First-principles data

rhombohedral potassium lanthanum sulfide [R-3m, rhombohedral], -3% uniaxial strain along [1-100] by r2SCAN → lowest optical phonon at the zone centre (negative if imaginary) 95.16 cm⁻¹, mean electronic relative permittivity 4.376, long-wavelength refractive index (mean over directions) 2.092
KAuCl2 [P63/mmc] by AM05 (remark: doubtful) → hole mass (harmonic mean over directions) 2.348 m_e